Computed values

Calculations on CaNb2S6 (space group P1) with r2SCAN meta-GGA yield an E<sub>form</sub> of -1.3 eV atom⁻¹.
With r2SCAN meta-GGA, we obtain for Mg<sub>3</sub>Sc<sub>2</sub>N<sub>4</sub> (space group #8) (no spin) an E<sub>form</sub> of -1.2 eV atom⁻¹.
With r2SCAN meta-GGA, we obtain for Sc2CrMoN5 (space group P3m1) an E<sub>form</sub> of -1.3 eV atom⁻¹.
Calculations on SiB2 (space group C2/m) (no spin) with r2SCAN meta-GGA yield an E<sub>form</sub> of 0.0 eV atom⁻¹.
Calculations on Au<sub>5</sub>BO<sub>4</sub> (space group #13) (no spin) with r2SCAN meta-GGA yield an E<sub>form</sub> of -0.6 eV atom⁻¹.
With r2SCAN meta-GGA, we obtain for Cu<sub>2</sub>CrVO<sub>4</sub> (space group #10) an E<sub>form</sub> of -1.8 eV atom⁻¹.
Calculations on Fe<sub>3</sub>AlO<sub>6</sub> (space group #33) with r2SCAN+U yield an E<sub>form</sub> of -2.1 eV atom⁻¹.
Calculations on Ti3P-type Nb<sub>3</sub>Si with r2SCAN meta-GGA yield an E<sub>form</sub> of -0.5 eV atom⁻¹.